Computed values

* α-cristobalite SiO₂ (101) with silanol number α_OH = 4.9 nm⁻² (single silanols), Fe atom (in C8H17FeN2; bonded to 2 N, and to 2 O of the surface) of the adsorbed product of the step O-H* + Fe(iPr-amd)2 → O-Fe(iPr-amd)* + HiPr-amd (iPr-amd = N,N'-diisopropylacetamidinato), coverage 0.61 × 10¹⁴ cm⁻²: r2SCAN ΔSCF on r2SCAN+rVV10 geometries (remark: its lab check passed, but had no case like this; its calibration, in a metal, may not carry over; the product may have lower forms; less sure, as electrons probably drifted into a level that the hole pulls down; about the mean of a spin-split line; functionals disagree widely; less sure for a transition metal in a compound) E_B(Fe 2p3/2) (adsorbate-free surface E_vac = 0, calibrated to one experimental line) 714.50 eV